At the DFT-r2SCAN level, H-adsorbed NiAl(111) (CsCl prototype, Al-terminated, one adsorbate atom per supercell) (128 Å² surface supercell) shows a mean Al-H bond length between added atoms and the substrate of 1.85 Å and a mean Ni-H bond length between added atoms and the substrate of 1.57 Å.
At the DFT-r2SCAN level, H adatom on Os2Al3-type Ru2Al3(110), one per surface cell (155 Å² surface supercell) shows a mean Al-H bond length between added atoms and the substrate of 1.93 Å and a mean Ru-H bond length between added atoms and the substrate of 1.84 Å.